Computed values

With r2SCAN, we obtain for tetragonal SnZnK2Se4 in No. 121 a heat of formation of -1.00 eV/atom.
With r2SCAN, we obtain for rhombohedral PdBa2Li7 in No. 160 (spin-restricted) a heat of formation of -0.09 eV/atom.
With r2SCAN, we obtain for monoclinic Ra2AgO3 in No. 12 a theoretical Kane energy E_P of the lowest direct interband transition of 1.80 eV and a theoretical blueshift of the optical absorption onset from the electronic band gap of 0.11 eV.
Calculations on InSb2S4Cl in C2/m with r²SCAN+rVV10 yield an electron effective mass m* of 0.45 mₑ.
Calculations on monoclinic Nb3YS6 in No. 8 with r2SCAN yield a net magnetic moment μ of 0.00 μ_B/atom.
With PBEsol, we obtain for cubic CuNaH3 in No. 221 a heat of formation of -0.08 eV/atom.
With r²SCAN+rVV10, for the best-conducting or the mean polarisation, we obtain for ZrTiRh in I4mm a lowest plasmon resonance energy (max-conductivity or avg. polarization) of 10.10 eV.
Calculations on monoclinic PbI2 in No. 12 with r²SCAN+rVV10 yield a total (electronic + ionic) dielectric constant of 24.7. When PbI2 (P-3m1) is measured, the static permittivity is 20.8 (at 0.5-1 MHz).
Calculations on monoclinic WKRbO4 in No. 12 with r2SCAN yield a heat of formation of -2.36 eV/atom.
Calculations on tetragonal Cu2SrAs2 in No. 129 (face: (0 0 1)) with r²SCAN, with faces that a learned potential relaxed and DFT didn't yield an energy of formation of a 5 nm nanocrystal based on surface slabs optimised with an ML potential instead of DFT of -0.472 eV/atom.
Calculations on NaBe4P3 in P4/mmm with r²SCAN+rVV10 yield an average volume per atom of 14.6 Å3/atom.
With r2SCAN, we obtain for tetragonal AlNaS2 in No. 122 a theoretical density of 2.10 g/cm³, a decomposition energy ΔE_d (compound minus competing phases) of -56 meV per atom and an atomisation energy per atom of 4.07 eV/atom.